Computed values

Calculations on hcp Ca (P63/mmc) with WC (remark: doubtful) yield a density of states within about 0.2 eV of the Fermi energy of 1.311 states/eV per atom.

Calculations on HfFe4Pd (F-43m) (+6.75% shear strain between [110] and [001]) with TM yield a density of states within about 0.2 eV of the Fermi energy of 0.845 states/eV per atom, a spin polarisation near the Fermi level of -32.65 % and a maximum site-projected spin moment of 2.294 Bohr magnetons.

With hybrid DFT (HSE06), we obtain for Y<sub>3</sub>Ag<sub>2</sub> (Cmmm) a density of states within about 0.2 eV of the Fermi energy of 0.635 states/eV per atom.

Calculations on TiPd<sub>2</sub>Zn<sub>3</sub> (P4mm) with DFT-PBEsol yield a density of states within about 0.2 eV of the Fermi energy of 0.537 states/eV per atom, a spin polarisation near the Fermi level of -5.71 %, a G<sub>VRH</sub> of 32.98 GPa, a VRH Young's modulus of 91.84 GPa, a second-order elastic constant C<sub>11</sub> of 152.4 GPa and a second-order elastic constant C<sub>12</sub> of 147.7 GPa.

Calculations on Ta<sub>3</sub>Ru (Pm-3n) with rMS-RPBEl yield a density of states within about 0.2 eV of the Fermi energy of 0.623 states/eV per atom.

Calculations on Hf<sub>2</sub>RuRh (Fm-3m) (constrained to the Ti<sub>2</sub>RuRh lattice) with SCAN yield a density of states within about 0.2 eV of the Fermi energy of 0.587 states/eV per atom and an average Fermi velocity of 4.989 10⁵ m/s.

Calculations on Ti<sub>2</sub>MoRu (P4/mmm) with DFT-PBEsol yield a density of states within about 0.2 eV of the Fermi energy of 0.788 states/eV per atom, an average Fermi velocity of 4.900 10⁵ m/s, a G<sub>VRH</sub> of 82.19 GPa, a VRH Young's modulus of 218.0 GPa, a second-order elastic constant C<sub>11</sub> of 341.5 GPa and a second-order elastic constant C<sub>12</sub> of 157.5 GPa.

Calculations on HfTaNbC<sub>3</sub> (P3m1) with HSEsol+SOC yield a density of states within about 0.2 eV of the Fermi energy of 0.217 states/eV per atom.